First-principles data

With r2SCAN with semicore states, we obtain for a Ga atom (bonded to 5 O at 1.84 to 2.26 Å) in a-InGaZnO$_{4}$ (low density, 5.53 g/cc) (non-defective cell, melt-quench realization 8) (remark: such values missed their lab check; a learned potential made the glass) a ⁷¹Ga QCC (C_Q) of -15.3 MHz.